DFT results

| crystal | symmetry | theory | remark | energy of mixing from NbS2 and VS2 in the P63/mmc structure [meV/atom] |
|---|---|---|---|---|
| Nb$_{3}$VS$_{8}$ | Imm2, orthorhombic | SevenNet-0 (machine-learned potential) | doubtful: it includes the strain energy of another functional's geometry | 9.978 |